| Compound | Symmetry | Case | Theory | Remark | Result |
|---|---|---|---|---|---|
| GaTe | R3̄m | +1.5% strain along [112̄0], no Poisson relaxation | r2SCAN+D3(BJ) | - | mean distance to the nearest neighbour 2.543 Å; shortest distance from Te to its first shell of neighbours 2.669 Å; longest distance from Te to its first shell of neighbours 2.680 Å |
| FeNiZn₂ | P4/mmm | - | DFT-r2SCAN | - | net moment 0.63 μB per atom |
| MgTlO₆I | P312 | - | DFT-PBEsol | without LO-TO splitting | top optical phonon 677 cm⁻¹ |
| CdSc₃O | Pm3̄m | - | BLYP | - | bulk modulus 91 GPa |
| ZrPtAg | I4mm | - | HISS | - | elastic constant C13 101.3 GPa; elastic constant C33 243.3 GPa; elastic constant C44 70.51 GPa; Poisson's ratio (Hill average) 0.316 |
| V2GaC | R-3m | - | DFT-PBEsol | - | density of states within about 0.2 eV of the Fermi level 0.599 states/eV per atom; mean Fermi velocity 3.235 10⁵ m/s; shear modulus (Hill average) 97.63 GPa; Young's modulus (Hill average) 248.6 GPa; elastic constant C11 347.5 GPa; elastic constant C12 92.37 GPa |
| CaMg₂Bi₂ | P3̄m1 | (0001) in-plane biaxial strain of +0.75% | vdW-DF3-opt2 | - | theoretical band gap 0.48 eV |
| Al5PAs2Sb2 | Imm2 | - | DFT-PBEsol | - | energy of formation -0.30 eV per atom |
| MgZnY | P6̄2m | - | DFT (LDA) | - | volume 22.1 Å³ per atom |
| Pb₃Si₅ | R3m | - | MACE-MPA-0 (machine-learned potential) | - | lowest optical phonon at the zone centre (negative if imaginary) 33.81 cm⁻¹ |
| AlBN₂ | R3m | pressurized to 1.5 GPa | AM05 | - | volume 8.1 Å³ per atom |
| Rh₂Ge | P6̄2m | at the lattice parameters of Pd₂Ge | DFT-r2SCAN | - | density of states within about 0.2 eV of the Fermi level 1.103 states/eV per atom |
| Sc₂ZnIn | Fm3̄m | - | WC | - | density of states within about 0.2 eV of the Fermi level 0.815 states/eV per atom; mean Fermi velocity 2.634 10⁵ m/s |
| AuAlS2 | P2/c | +0.75% uniaxial strain along [001] | r2SCAN+rVV10 | - | energy relative to the unstrained cell 0.409 meV/atom; uniaxial stress, positive in tension 0.938 GPa |
| HgCd3Se4 | P-43m | on the lattice of HgZn3Se4 | DD-r2SCANH+SOC | - | theoretical band gap 1.51 eV |
| MgZn₂SSe₂ | I4̄m2 | - | N12-SX | - | theoretical band gap 3.22 eV |
| In2SrF4 | I4/mmm | - | DFT-HSE06 | - | theoretical smallest direct gap 3.122 eV |
| LaRuSn3 | I4mm | - | DFT-r2SCAN | - | density 7.867 g/cm³; mean distance to the nearest neighbour 2.729 Å; lattice constant a 4.767 Å; lattice constant c 11.07 Å; mean distance from the Ru site to its 5 nearest neighbours 2.576 Å |
| Mg2PN3 | Cmc21 | +1% biaxial strain in the (100) plane | HSE06+BSE | - | binding energy of the lowest direct exciton 0.587 eV; energy of the lowest bright exciton 5.223 eV; refractive index at 589 nm with excitons 2.128 |
| ScYInGa | P4mm | - | rSCAN | - | energy of formation -0.60 eV per atom |
| YNbO₄ | P2/c | - | DFT (LDA) | - | mean electron mass 1.81 electron masses |
| ordered CdPbS₀.₅Se₁.₅ | P3m1 | - | WC | - | mean electron mass 0.25 electron masses |
| CuBiOTe | P4/nmm | uniaxial [100] strain of -1.5% | PET-MAD-S 1.6 (machine-learned potential) | - | energy relative to the unstrained cell 1.368 meV/atom; uniaxial stress, positive in tension -1.489 GPa |
| TlHgRhI₆ | P312 | - | DFT-r2SCAN | - | theoretical band gap 1.05 eV |